At the r2SCAN level, Al on Ga's site next to B on Ga's site in wurtzite GaN [P63mc] (charge +1, Cs symmetry, local vibrational mode: the 4th highest of 10 found about its light atoms, mostly of atoms other than the defect's B and Al, in a phonon gap) (remark: further local modes may be missing) shows a mode kinetic energy fraction on N at 1.53 Å from the defect B atom (higher value of 2 such neighbors) of 0.55, a fraction of the mode's kinetic energy on an N atom 1.53 Å from the defect's B (smaller fraction of 2 such atoms) of 0.22 and a mode kinetic energy fraction on N at 1.54 Å from the defect's B of 0.08.
According to r2SCAN, the B$_{Mg}$–F$_{O}$ pair in rock-salt magnesium oxide (charge +2, Cs symmetry, local vibrational mode: the 2nd highest of 4) has a fraction of the mode's kinetic energy localized on the defect's B atom of 0.74, a mode kinetic energy fraction on O at 1.41 Å from the defect B atom (higher value of 2 such neighbors) of 0.11, a fraction of the mode's kinetic energy on an O atom 1.41 Å from the defect's B (smaller fraction of 2 such atoms) of 0.11 and an angle between ⟨110⟩ and the displacement of the defect B atom of 1 °.
At the r2SCAN level, P on Si's site next to Ti on Hf's site in HfSiO4 [I41/amd] (charge 0, C2v symmetry, local vibrational mode: the 2nd highest of 2) (remark: may lie within the host's longitudinal optical band) shows a fraction of the mode's kinetic energy localized on the defect's P atom of 0.29, a mode kinetic energy fraction on O at 1.52 Å from the defect P atom (higher value of 2 such neighbors) of 0.28, a fraction of the mode's kinetic energy on an O atom 1.52 Å from the defect's P (smaller fraction of 2 such atoms) of 0.17 and an angle of the mode eigenvector to the crystallographic c axis at the defect's phosphorus atom of 83 °.
At the r2SCAN level, the Al$_{Si}$–B$_{C}$ pair in 4H-silicon carbide [P6$_{3}$mc] (4H polytype, charge +4, C3v symmetry, local vibrational mode: the 2nd highest of 2, mostly of atoms other than the defect's B, in a phonon gap) shows a fraction of the mode's kinetic energy on a C atom 1.76 Å from the defect's B atom of 0.19, a fraction of the mode's kinetic energy on a C atom 1.77 Å from the defect's B atom of 0.17, a fraction of the mode's kinetic energy on a C atom 1.78 Å from the defect's B atom of 0.15, a modal KE fraction (nearby C, maximum of 3 values) of 0.08, a mode kinetic energy fraction on the 2nd-largest contributor of 3 nearby C atoms of 0.04 and a fraction of the mode's kinetic energy on a nearby C atom (3rd largest contribution among 3 such atoms) of 0.04.
At the r2SCAN level, a vacancy of P next to interstitial H in zinc-blende InP [F-43m] (charge 0, C2v symmetry, local vibrational mode: the 3rd highest of 3, a bend or wag of H across its bonds to In and In) (remark: the cell may be too small; may depend on the cell's size and k-points) shows a fraction of the mode's kinetic energy localized on the defect's H atom of 0.98 and an angle between ⟨110⟩ and the displacement of the defect H atom of 0 °.
At the r2SCAN level, the C$_{As}$–V$_{As}$ pair in zinc-blende aluminum arsenide (charge 0, Cs symmetry, local vibrational mode: the 11th highest of 11 found about its light atoms, mostly of atoms other than the defect's C, in a phonon gap) (remark: the defect has a further local mode, which wasn't calculated) shows a fraction of the mode's kinetic energy on an Al atom 2.04 Å from the defect's C (largest fraction among 3 such atoms) of 0.24, a fractional contribution to the mode's kinetic energy from the 2nd largest contributor of 3 aluminum atoms 2.04 Å from the defect's carbon of 0.14, a kinetic energy distribution (KED) fraction for the 3rd most contributing of 3 Al atoms located 2.04 Å from the defect C of 0.13, a fraction of the mode's kinetic energy localized on the defect's C atom of 0.09 and a mode kinetic energy fraction on Al at 1.96 Å from the defect's C of 0.05.
According to r2SCAN, H$_{i}$ in theta-alumina (charge +1, Cs symmetry, local vibrational mode: the 2nd highest of 2, a bend or wag of H across its bond to O) has a fraction of the mode's kinetic energy localized on the defect's H atom of 0.86 and a mode kinetic energy fraction on O at 0.97 Å from the defect's H of 0.06.
At the r2SCAN level, the C$_{O}$–Mg$_{Hf}$ pair in ferroelectric orthorhombic hafnium oxide (charge +2, at a 3-fold site of O, C1 symmetry, local vibrational mode: the highest of 3, mainly a stretch of O-C) shows a fraction of the mode's kinetic energy localized on the defect's C atom of 0.61, a mode kinetic energy fraction on O at 1.30 Å from the defect's C of 0.33 and a mode kinetic energy fraction on O at 1.32 Å from the defect's C of 0.05.